According to a learned potential, in random cells that it relaxed and DFT didn't, cubic Ta3Ti (space group Fm-3m) (pair: Ta Ti) has an ordering energy from a machine-learning potential, with cells relaxed by the potential rather than by DFT of -7 meV per atom.

At the a learned potential, in random cells that it relaxed and DFT didn't level, trigonal Zn2Pt4Ca2Sr3P6 (space group P-3m1) (pair: Ca Sr) shows an ordering energy from a machine-learning potential, with cells relaxed by the potential rather than by DFT of 2 meV per atom.

At the a learned potential, in random cells that it relaxed and DFT didn't level, hexagonal Mg6LiB2 (space group P-6m2) (pair: Li Mg) shows an ordering energy from a machine-learning potential, with cells relaxed by the potential rather than by DFT of -5 meV per atom.